| Formula | Space group | Theory | Atomic volume [Å3/atom] |
|---|---|---|---|
| Ba$_3$SiTe$_3$Se$_2$ | P42$_1$2 | SCAN | 35.0 |